Computed values

At the hybrid DFT (HSE06) level, CePdF6 (P-31c) shows a calculated bandgap of 2.90 eV.